transition-state theory on optB88-vdW//r2SCAN+rVV10 (no better than guessing on published processes) run on bare Ru(0001) versus amorphous HfO2 with 6.7 OH per nm², initial uptake of bis(ethylcyclopentadienyl)ruthenium after the inhibitor butylphosphonic acid (100 Pa; a full layer wherever it stays), precursor at 10 Pa (remark: r2SCAN+rVV10 missed its lab check on sticking probabilities; first steps on ideal surfaces, not a film's selectivity; one patch of a glass that a learned potential made; this approach missed its lab check on selectivity; uptake on HfO2 is rough; uptake on Ru(0001) may be too low) finished: decadic logarithm of the uptake rate ratio r(Ru(0001))/r(HfO2) at 150 °C = -56.4, decadic logarithm of the uptake rate ratio r(Ru(0001))/r(HfO2) at 250 °C = -45.6